Simulation summary

IGZO, recoil event initiated on the oxygen sublattice, layered, Ga/Zn-ordered structure, axes b < a < c, bonded to 1 Ga and 3 In, 182-atom cell at 0 K, kicked along [-0.93 1 -0.13], 51° from pointing at a bonded neighbour, on a line that passes 0.7 Å from the O atom 3.3 Å ahead, one trajectory after a recoil of 20.6 eV by r2SCAN molecular dynamics (remark: may be off, as a trajectory didn't conserve energy well) -> time to peak potential energy 102.6 fs, PKA displacement at the potential energy maximum 5.54 Å, Ga–Ga distance of closest approach in the simulation cell 2.83 Å, minimum Ga–In pair separation r_min attained in the simulation box 3.09 Å, minimum Ga–O pair separation r_min attained in the simulation box 1.59 Å, minimum Ga–Zn pair separation r_min attained in the simulation box 2.69 Å
silica, recoil event initiated on the silicon sublattice, α-quartz structure, bonded to 4 O, 180-atom cell at 0 K, kicked along [0.27 -1 0.73 -0.64], 49° from pointing at a bonded neighbour, on a line that passes 1.2 Å from the O atom 3.3 Å ahead, one trajectory after a recoil of 35.7 eV by r2SCAN molecular dynamics -> time to peak potential energy 56.2 fs, PKA displacement at the potential energy maximum 3.71 Å, O–O distance of closest approach in the simulation cell 2.17 Å, minimum O–Si pair separation r_min attained in the simulation box 1.34 Å, Si–Si distance of closest approach in the simulation cell 2.17 Å
hafnium oxide, recoil event initiated on the hafnium sublattice, monoclinic baddeleyite structure, axes a < b < c, β = 99°, bonded to 7 O, 192-atom cell at 0 K, kicked along [-1 -0.09 0.02], 47° from pointing at a bonded neighbour, on a line that passes 0.8 Å from the O atom 3.5 Å ahead, one trajectory after a recoil of 51.4 eV by r2SCAN molecular dynamics -> time to peak potential energy 124.9 fs, PKA displacement at the potential energy maximum 3.95 Å, Hf–Hf distance of closest approach in the simulation cell 2.08 Å, minimum Hf–O pair separation r_min attained in the simulation box 1.54 Å, O–O distance of closest approach in the simulation cell 1.92 Å
tungsten disulfide, recoil event initiated on the sulfur sublattice, 2H polytype, bonded to 3 W, 168-atom cell at 0 K, at r2SCAN+rVV10's lattice, kicked about 3° off [11-20], 47° from pointing at a bonded neighbour, on a line that passes 0.2 Å from the S atom 3.2 Å ahead, one trajectory after a recoil of 24.8 eV by r2SCAN molecular dynamics -> time to peak potential energy 77.9 fs, PKA displacement at the potential energy maximum 3.46 Å, S–S distance of closest approach in the simulation cell 1.53 Å, minimum S–W pair separation r_min attained in the simulation box 1.85 Å, W–W distance of closest approach in the simulation cell 2.81 Å